DFT results

AsCu3O4 (Cm, monoclinic), no spin
functional: HSE06+D3
formation energy: -0.70 eV/atom